DFT results

DFT-r2SCAN run on Ba3 Co4 Ga4 [#121] finished: N(EF) = 0.60 per eV per atom
DFT-r2SCAN run on F4 Sr1 Zn1 [#14] finished: incompressibility = 81 GPa
DFT-r2SCAN run on Ge1 O6 Te2 [#14] finished: modulus of rigidity = 25.4 GPa, Young's modulus = 62.4 GPa, lateral contraction ratio ν = 0.23, density ρ = 5.10 g/cc, incompressibility K = 35.5 GPa, universal anisotropic index = 2.7
DFT-r2SCAN run on Cu1 In4 Pd1 Sc2 [#38] finished: 5s orbital population per In atom (occupied states) = 1.1, occupied In 5s band center relative to the Fermi level = -6.29 eV, 5p orbital population per In atom (occupied states) = 2.4, occupied In 5p band center relative to the Fermi level = -3.18 eV
DFT-r2SCAN run on Ba2Mg12Ag5 [R-3m] finished: perceptual lightness L* = 88, a* value = -1, color parameter b* = 3, CIELAB chroma C* = 3
DFT-r2SCAN run on V6Ga2P [P-62m] finished: formation enthalpy = -0.47 eV per atom
DFT-r2SCAN run on NbCoAl5 [P4/mmm] finished: intensity reflection coefficient at 450 nm = 43 %, intensity reflection coefficient at 550 nm = 46 %, intensity reflection coefficient at 633 nm = 50 %, intensity reflection coefficient at 650 nm = 50 %
r2SCAN shifted to the HSE06 gap run on F7 Ge1 Y1 [#4] finished: direct absorption onset at α = 1 μm⁻¹ = 8.77 eV, calculated onset energy in excess of the band gap Eg = 0.18 eV, direct absorption onset at α = 10 μm⁻¹ = 9.29 eV, direct-transition absorption coefficient α(589 nm) = 0.00 per μm, limiting efficiency of a 0.5-micrometre-thick solar cell based on the direct absorption spectrum = 0.0 %